First-principles data

Crystal, System, Functional, Remark, Ge self-interstitial E_m ∥ [1-10] [eV]
Ge self-diffusion along the Σ9 (221)[1-10] symmetric tilt grain boundary in diamond-cubic Ge, charge 0, DD-PBE0, "not checked against measurements; a filled level lies in the conduction band, so the defect's own charge may not be the cell's; its electronic state is unsure", 0.37